| compound | case | method | remark | ¹⁴N isotropic hyperfine coupling constant [MHz] | axial part b of the ¹⁴N hyperfine interaction (A∥ = a_iso + 2b) [MHz] | ¹⁴N nuclear quadrupole coupling constant [MHz] | nuclear quadrupole coupling asymmetry η | Voronoi spin population of the atom [electrons] | PAW-sphere s spin population of the atom [electrons] |
|---|---|---|---|---|---|---|---|---|---|
| m-zirconia | complex of a nitrogen substitutional on oxygen and a titanium substitutional on zirconium (NO–TiZr), charge 0, spin 1/2, on the O site with 3 Zr at a mean 2.09 Å, about C1 symmetry, nucleus: N with 1 Ti at 1.96 Å and 2 Zr at 2.18 to 2.24 Å, part of the defect and with the most spin | DFT-HSE06 | this charge is never the stable one | 18.6 | 36.1 | 6.02 | 0.16 | 0.857 | 0.017 |